Calculated properties

We ran transition-state theory on HSE06-D3(BJ)//r2SCAN+rVV10 on the reaction N-H* + AlH3(NMe3) → N-AlH2(NMe3)* + H2 (AlH3(NMe3) = trihydrido(trimethylamine)aluminium) on amorphous Si3N4 with 4.3 NH2 and 4.3 NH per nm² (1.16 nm² cell, gas at 10 Pa) (remark: r2SCAN+rVV10 missed its lab check on sticking probabilities; its edge-sharing tetrahedra may be unusually reactive; one patch of a glass that a learned potential made; the slab has a lower form; with estimated vibrations) and found that its log10(k/s⁻¹) from the adsorbed state at 250 °C is 3.4.
We ran transition-state theory on optB88-vdW//r2SCAN+rVV10 on the reaction [C5HF6O2]* + MoO2Cl2 → Cl* + [C5HF6O2]MoO2Cl at a full inhibitor layer of hexafluoroacetylacetone (enol) (bound by Hhfac + OH* → C5HO2F6* + H2O; 2.7 per nm²), less one molecule per cell, on amorphous Al2O3 with 7.2 OH per nm² (1.11 nm² cell, gas at 10 Pa) (remark: not checked against measurements; from a constrained structure, not a true saddle; one patch of a glass that a learned potential made; the constraint may raise the top; the products lie above the transition state; the slab has a lower form; with estimated vibrations) and found that its log10(k/s⁻¹) from the adsorbed state at 400 °C is 2.2.
When the reaction BuSH → C4H9S* + H* (by C-H scission; BuSH = butanethiol) on bare C54-phase TiSi2(001) (at a gas pressure of 10 Pa, in a 1.57 nm² simulation cell) is calculated with transition-state theory on rev-vdW-DF2//r2SCAN+rVV10 (remark: this method missed its lab check on sticking probabilities; other bonds change too; the slab has a lower form; with estimated vibrations), the log10(k/s⁻¹) from the adsorbed state at 250 °C is 4.1.
When the reaction [CHO2]* + MoO2Cl2 → Cl* + [CHO2]MoO2Cl* at a full inhibitor layer of HCOOH (bound by HCOOH → CHO2* + ½ H2; 5.6 per nm²), less one molecule per cell, on clean TiN(100) (at a gas pressure of 10 Pa, in a 1.78 nm² simulation cell) is calculated with transition-state theory on rev-vdW-DF2//r2SCAN+rVV10 (remark: not checked against measurements; with estimated vibrations), the log10(k/s⁻¹) from the adsorbed state at 400 °C is 5.9.
We ran transition-state theory on rev-vdW-DF2//r2SCAN+rVV10 on the reaction [C3H7O]* + HfCl4 → Cl* + [C3H7O]HfCl3 at a full inhibitor layer of isopropanol (bound by iPrOH → C3H7O* + ½ H2; 3.8 per nm²) on clean Ru(0001) (at a gas pressure of 10 Pa, in a 1.57 nm² simulation cell) (remark: not checked against measurements; from a constrained structure, not a true saddle; the top may be a constrained point on the way into the layer; with estimated vibrations) and found that its log10(k/s⁻¹) from the adsorbed state at 250 °C is 5.4.
We ran transition-state theory on optB88-vdW//r2SCAN+rVV10 on the reaction BCl3 → BCl2* + Cl* on amorphous HfO2 with 6.7×10¹⁴ OH/cm² (at a gas pressure of 10 Pa, in a 1.19 nm² simulation cell) (remark: r2SCAN+rVV10 missed its lab check on sticking probabilities; includes a surface proton's move; one patch of a glass that a learned potential made; other bonds change too) and found that its log10(k/s⁻¹) from the adsorbed state at 250 °C is 12.0.
We ran transition-state theory on optB88-vdW//r2SCAN+rVV10 on the reaction AlMe2(OiPr) → AlMe(OiPr)* + Me* (AlMe2(OiPr) = isopropoxodimethylaluminium) at a full inhibitor layer of butanethiol (bound by BuSH → C4H9* + S* + ½ H2; 2.7 per nm²) on clean W(110) (at a gas pressure of 10 Pa, in a 1.48 nm² simulation cell) (remark: not checked against measurements; from a constrained structure, not a true saddle; the inhibitors move aside, over an unknown barrier; the top may be a constrained point on the way into the layer; with estimated vibrations) and found that its log10(k/s⁻¹) from the adsorbed state at 250 °C is 9.1.
When the reaction O-H* + SiH(NMe2)3 → O-Si(NMe2)3* + H2 (SiH(NMe2)3 = tris(dimethylamino)silane) on methylated a-SiO2 (SiOCH model) with 2.8 Si-CH3 and 1.4 OH per nm² (at a gas pressure of 10 Pa, in a 1.45 nm² simulation cell) is calculated with transition-state theory on rev-vdW-DF2//r2SCAN+rVV10 (remark: this method missed its lab check on sticking probabilities; one patch of a glass that a learned potential made; the slab may have a lower form; with estimated vibrations), the log10(k/s⁻¹) from the adsorbed state at 250 °C is -5.2.